First-principles data

Formula	Symmetry	Theory	Formation energy [eV per atom]	experiment
cadmium silicon phosphide	Pca2_1, orthorhombic	r2SCAN+rVV10	-0.28	CdSiP2 (I-42d): formation enthalpy = -108.8 kJ/mol
YGaBr	P-3m1	r2SCAN+rVV10	-1.43	-